Computed values

[DFT (PBEsol)] lanthanum nickel tin phosphide LaNi₂SnP, film, in (100) orientation,, slab thickness of about 11 Å, surface indexed in the ordered cell: cell length a = 4.258 Å, cell length b = 9.673 Å, average nearest-neighbor distance = 2.480 Å, vertical distance between the top and bottom atoms = 8.935 Å
[r2SCAN meta-GGA] intermetallic Ta₇W₅ (Cmmm): cell length a = 6.479 Å, cell length b = 19.56 Å, c = 3.222 Å
[r2SCAN meta-GGA] zirconium titanium nitride Zr₅Ti₃N₈ (Cmm2), substitutional tantalum impurity at the zirconium site (Ta_{Zr}) (site 1 of 4), sublattice concentration 1/10: cell length a = 6.295 Å, cell length b = 8.917 Å, c = 6.299 Å, ⟨d⟩ from the doped site to its 6 NNs = 2.181 Å, per-atom volume change ΔV/V_0 = -1.011 %
[r2SCAN meta-GGA] intermetallic Ba₅SrMg₄ (P4/mmm), substitutional calcium impurity at the barium site (Ca_{Ba}) (4-fold site), sublattice concentration 1/20: cell length a = 4.368 Å, c = 23.79 Å, ⟨d⟩ from the doped site to its 4 NNs = 3.510 Å, per-atom volume change ΔV/V_0 = -1.519 %
[r2SCAN meta-GGA] Cd7STe6 (R3m), Ga substituting for Cd (site 5 of 7), 1 in 21: cell length a = 4.574 Å, c = 78.14 Å, per-atom volume change ΔV/V_0 = -0.100 %
[r2SCAN meta-GGA] palladium silicide Pd₂Si (P6̄2m), substitutional aluminum impurity at the palladium site (Al_{Pd}) (11-fold site), 2.78% Al substitution: cell length a = 6.516 Å, c = 3.455 Å, ⟨d⟩ from the doped site to its 11 NNs = 2.737 Å, per-atom volume change ΔV/V_0 = 0.206 %
[r2SCAN meta-GGA] Ir2Pt (Cmcm): cell length a = 3.864 Å, cell length b = 11.67 Å, c = 3.872 Å, crystal density = 22.04 g/cm³, average nearest-neighbor distance = 2.707 Å, smallest interatomic separation = 2.698 Å
[r2SCAN meta-GGA] tetragonal YSi₂, substitutional lutetium impurity at the yttrium site (Lu_{Y}), sublattice concentration 1/10: cell length a = 3.931 Å, c = 14.81 Å, ⟨d⟩ from the doped site to its 12 NNs = 3.060 Å, per-atom volume change ΔV/V_0 = -0.201 %
[r2SCAN meta-GGA] barium gold oxide Ba₅Au₂O₈ (I4/mmm), substitutional cobalt impurity at the gold site (Co_{Au}), sublattice concentration 1/4: cell length a = 8.601 Å, c = 7.011 Å, ⟨d⟩ from the doped site to its 4 NNs = 1.861 Å, per-atom volume change ΔV/V_0 = -1.397 %
[r2SCAN meta-GGA] ZrMo₂ Laves phase, substitutional tungsten impurity at the molybdenum site (W_{Mo}), 6.25% W substitution: cell length a = 7.599 Å, ⟨d⟩ from the doped site to its 6 NNs = 2.693 Å, per-atom volume change ΔV/V_0 = -0.061 %
[HSE06 hybrid DFT] Nb₂GeO₆ (Cc), substitutional bismuth impurity at the niobium site (Bi_{Nb}) (site 1 of 2), 25% Bi substitution: cell length a = 17.03 Å, cell length b = 4.906 Å, c = 5.602 Å, ⟨d⟩ from the doped site to its 6 NNs = 2.085 Å, per-atom volume change ΔV/V_0 = 2.483 %
[r2SCAN meta-GGA] chalcopyrite ZnSnAs2 (I-42d), In substituting for Zn, 1 in 8: cell length a = 5.921 Å, c = 11.84 Å, ⟨d⟩ from the doped site to its 4 NNs = 2.640 Å, per-atom volume change ΔV/V_0 = 2.539 %